Simulation summary

formula; symmetry; system; method; surface energy [J/m²]
L21 YPd₂In (100) surface; -; a half-occupied layer of Pd termination above YIn; DFT-r2SCAN; 1.4
Hg2CdTeSe2; Cmc21; (100) surface, ending in HgSe over CdTe; r2SCAN+rVV10; 0.3
Co₂C (010) surface; Pnnm, orthorhombic; Co termination above C; DFT-r2SCAN; 2.4
SrCa₁₅ (114) surface; P4/mmm, tetragonal; SrCa₁₅ termination above SrCa₁₅; DFT-r2SCAN; 0.5
Bi4FeS7; C2/m; (010) surface, ending in Bi4FeS7 over Bi4FeS7; DFT-r2SCAN; 0.4
CaIrO₃ (001) surface; Pnma, orthorhombic; 2 O termination above O; DFT-r2SCAN; 1.6
B2 TiRu; Pm-3m; (111) surface, ending in half a plane of Ru over Ti; DFT-r2SCAN; 3.1
Eu3As2S8; R-3c; (0001) surface, ending in As over 3 S; r2SCAN+rVV10; 0.4
BiIn₃Te₂ (001) surface; I4/mmm, tetragonal; Te termination above In; r2SCAN+rVV10; 0.5
Tl6SCl4; P4/mnc; (101) surface, ending in Cl over Tl; r2SCAN+rVV10; 0.3
Sc₂Ge₃ (101) surface; Immm, orthorhombic; a half-occupied layer of Ge termination above Sc; DFT-r2SCAN; 1.0
CaCuO₂ (001) surface; P4/mmm, tetragonal; a half-occupied layer of CuO₂ termination above Ca; DFT-r2SCAN; 1.4
Cs₂GeSe₄ (001) surface; C2/m, monoclinic; Se termination above Cs; r2SCAN+rVV10; 0.2
Mg₈Ir₂Au (201) surface; C2/m, monoclinic; Mg termination above Mg and Mg; DFT-r2SCAN; 0.9
LaBiOSe₂ (001) surface; P4/nmm, tetragonal; Se termination above Bi; r2SCAN+rVV10; 0.3
Zr₃Pd₄ (112̄0) surface; R3̄, rhombohedral; a half-occupied layer of Pd termination above Zr; DFT-r2SCAN; 1.6
Ba₂CrO₅ (100) surface; C2/m, monoclinic; O termination above Cr; DFT-r2SCAN; 0.5
epsilon-Fe2N; P-31m; (0001) surface, ending in half a plane of N over 3 Fe; DFT-r2SCAN; 1.6
PrY₃S₆ (001) surface; P2₁/m, monoclinic; S termination above YS; DFT-r2SCAN; 1.0
NiGe (010) surface; C2/m, monoclinic; NiGe termination above NiGe; DFT-r2SCAN; 1.3
SnP₂N₄ (100) surface; Cmm2, orthorhombic; a half-occupied layer of Sn₄N₄ termination above 4 P; DFT-r2SCAN; 1.3
CaMg₅As₄ (0001) surface; P3̄m1, trigonal; a half-occupied layer of Mg termination above As; DFT-r2SCAN; 0.6
ZrNbO₄ (001) surface; C2/m, monoclinic; O termination above NbO₂; DFT-r2SCAN; 0.8
Sr2Ag(AsO4)2; C2/m; (310) surface, ending in 2 O over O; DFT-r2SCAN; 0.5